DFT results

| Crystal | Case | Functional | Remark | ICOHP prior to modification, averaged over the intact Au–Au back bonds of a lifted surface Au that ends up bound to 2 added F [eV] | ICOHP_avg of the unbroken back bonds to Au following modification (raised surface Au bearing 2 added F) [eV] |
|---|---|---|---|---|---|
| initially bare Au(111), after adsorbing 6.9 F per nm² | 0.87 nm² cell | r2SCAN+rVV10 | a rebuilt layer, which a real surface needn't reach; from a provisional projection | -0.74 | -0.61 |